Within r2SCAN+rVV10, polar orthorhombic (Pca21) ZrO2 with Y on 6.25% of the cation sites and compensating vacancies on 1.56% of the O sites ((001) film at -2% biaxial strain, one quasi-random Zr30Y2O63 cell, uniform polarization reversal with the polar and spacer layers swapping roles) is found to have a volume per cation at the transition state of 33.33 Å3 and a calculated VBM–CBM gap (at the transition state) of 3.97 eV.